DFT-HSE06 gives Al substituting for N in CN (Pnnm) (1 in 16) a calculated max. energy gap near EF of 3.928 eV and a calculated HOMO-LUMO gap of 3.928 eV.

DFT (LDA) gives the point defect Cs_Tl (4-fold site) in Tl₄ZrS₄ (C2/m) (1 out of 12) a calculated max. energy gap near EF of 1.179 eV and a calculated HOMO-LUMO gap of 1.179 eV.

When undoped GaN (wurtzite, P63mc) is measured, the band gap is 3.45 eV (298 K). DFT-HSE06 gives Na substituting for Ga in rock-salt GaN (Fm-3m) (1 in 27) a calculated max. energy gap near EF of 2.212 eV and a calculated HOMO-LUMO gap of 0.000 eV.

DFT-r2SCAN predicts that YSc₄CuS₈ (R3m) has a calculated max. energy gap near EF of 1.252 eV and a calculated HOMO-LUMO gap of 1.252 eV.

In experiments on PbS (Fm-3m), the band gap is 0.42 eV (NaCl type, 300 K, direct). DFT (LDA) gives B1 lead sulfide a calculated max. energy gap near EF of 0.263 eV and a calculated HOMO-LUMO gap of 0.263 eV.

As measured, undoped CdS (P63mc) has a band gap of 2.4 eV (295 K). DFT-r2SCAN predicts that Ti substituting for Cd in wurtzite CdS (P63mc) (5.56% Ti) (remark: doubtful: the moment doesn't fit the electron count, so bands are partly filled on this k-mesh) has a calculated max. energy gap near EF of 1.792 eV and a calculated HOMO-LUMO gap of 0.000 eV.

When undoped SiO2 (phase not stated) is measured, the band gap is 9.0 eV (indirect). evGW0@r2SCAN gives the point defect H_O (site 1 of 2) in SiO₂ (silica) (P6₃22) (1 out of 24) (remark: doubtful) a calculated max. energy gap near EF of 4.692 eV.

DFT-HSE06 gives a neutral Pb vacancy in PbSe3 (Pnma) (32-atom cell) a calculated max. energy gap near EF of 0.454 eV and a calculated HOMO-LUMO gap of 0.000 eV.

DFT-PBEsol predicts that a neutral Al vacancy in LiTaCoAl (F-43m) (32-atom cell) has a calculated max. energy gap near EF of 0.593 eV and a calculated HOMO-LUMO gap of 0.000 eV.

HISS predicts that BeSnPAs (I2₁2₁2₁) has a calculated max. energy gap near EF of 1.720 eV and a calculated HOMO-LUMO gap of 1.720 eV.

vdW-DF-cx predicts that HfSnS₂Se₂ (C2/m) has a calculated max. energy gap near EF of 0.608 eV and a calculated HOMO-LUMO gap of 0.608 eV.

HSE06+D3(BJ) predicts that In₂Ga₂S₃Te (P3m1) has a calculated max. energy gap near EF of 1.157 eV and a calculated HOMO-LUMO gap of 1.157 eV.

DFT-HSE06 gives GaBiTe₂ (R3̄m) a calculated max. energy gap near EF of 0.399 eV and a calculated HOMO-LUMO gap of 0.399 eV.

DFT-HSE06 gives the point defect Va_Se⁰ in InSeS (P2₁/c) (24 atoms per supercell) a calculated max. energy gap near EF of 1.768 eV and a calculated HOMO-LUMO gap of 1.768 eV.

DFT-HSE06 gives the point defect Mg_Na (site 1 of 2) in Na₂PbCdCl₆ (R3) (1 out of 8) a calculated max. energy gap near EF of 4.368 eV and a calculated HOMO-LUMO gap of 0.000 eV.

HSEsol predicts that a freestanding sheet of Sn₄GeS₅Se₅ has a calculated max. energy gap near EF of 1.358 eV and a calculated HOMO-LUMO gap of 1.358 eV.